First-principles data

- a-InGaZnO<sub>4</sub> cooled at a rate of 270 × 10¹² K/s, In atom (bonded to 5 O at 2.05 to 2.20 Å), defect-free, melt-quenched sample 7: HSE06 on r²SCAN geometries (remark: such values missed their lab check, which had only other elements; a learned potential made the glass; the sign means little, as η is near 1) indium-115 quadrupolar coupling C_Q 197 MHz